Calculated properties

transition state in the aqueous cleavage of Ga-O in the GaCl2(H2O)-OGa(OH)2(H2O) model cluster of Ga2O3 by the OH⁻ ion, 3 further explicit waters, etchant at 1 mol/L, hydrolysis; at this point: Ga-O breaks
functional: B3LYP-D4/C-PCM
distance between the central Ga and the leaving O: 2.555 Å
magnitude of the imaginary wavenumber: 74 cm⁻¹